DFT results

Within spin-polarized r²SCAN+rVV10 on geometries relaxed without spin, a shorted metal-ferroelectric-metal structure of Pca2_1 HfO2(001) with Ti-terminated TiN(111) as top and bottom electrodes (8 cation planes thick, rock-salt TiN strained to fit the film, abrupt single-domain model, polarization counted from cubic fluorite, polarized from bottom to top, with one O moved from the film's outermost layer into the electrode at the top interface, one per 79 Å², neutral cell) (remark: the same calculation in r2SCAN+rVV10 missed its lab check; an electrode reconstructed; the defect may be spread over several sites) is found to have an energy to move that O into the electrode of 0.12 eV.